First-principles data

polar orthorhombic (Pca21) HfO2 with Al on 6.25% of the cation sites and compensating vacancies on 1.56% of the O sites, (001) film at +2% biaxial strain, one quasi-random Hf30Al2O63 cell | r2SCAN+rVV10 | effective CN of Al 4.8 | mean interatomic distance from Al to its bonded neighbors 1.895 Å | effective CN of Hf 6.4 | mean interatomic distance from Hf to its bonded neighbors 2.130 Å | effective CN of O 3.2 | mean interatomic distance from O to its bonded neighbors 2.113 Å